First-principles data

When hafnium-site calcium next to hafnium-site tantalum (CaHf–TaHf) in monoclinic hafnium oxide (charge 0, spin 1/2, about C1 symmetry, nucleus: Hf with 7 O at 2.02 to 2.36 Å, 2.04 Å from the atom with the most spin) is calculated with hybrid DFT (HSE06) (remark: this charge is never the stable one; the isotropic part lacks core polarization), the principal ¹⁷⁷Hf hyperfine value (smallest in size) is -24.6 MHz, the principal ¹⁷⁷Hf hyperfine value (middle in size) is -26.2 MHz and the principal ¹⁷⁷Hf hyperfine value (largest in size) is -28.6 MHz.
When substitutional magnesium next to substitutional oxygen (MgC–OC) in C (carbon) (Fd-3m) (charge -1, spin 1/2, about Cs symmetry, nucleus: C with 4 C at 1.53 to 1.55 Å, 2.32 Å from the atom with the most spin, mean of 2 alike) is calculated with DD-PBE0 on HSE06 geometries, the isotropic ¹³C hyperfine coupling a is 42.9 MHz, the axial ¹³C hyperfine coupling b (A∥ = a + 2b) is 4.88 MHz and the net spin on the atom (in its Voronoi cell) is 0.041 electrons.
We ran harmonic transition-state theory on rev-vdW-DF2 on Al(CH3)3* → Al(CH3)2* + CH3* on Al-terminated RuAl(100) with 11.2 CO nm⁻² preadsorbed (A = 1.07 nm²) (remark: this method missed its lab check on clean surfaces' barriers; the surface itself rearranges; the layer rearranges into a higher form than its reference, and a lower one may exist; the path may rise further; only an estimate, as no saddle converged) and found that its log10 of the reaction probability per collision from the gas (300 °C, if the layer doesn't block it) is -42.9.
We ran r2SCAN on HSE06 geometries on zirconium-site molybdenum (MoZr) in monoclinic zirconia (P2_1/c) (charge -1, spin 3/2, about C1 symmetry, nucleus: Mo with 6 O at 2.03 to 2.25 Å, part of the defect and with the most spin) (remark: not checked against measurements) and found that its quadrupole coupling eQVzz/h of ⁹⁵Mo is -1.24 MHz.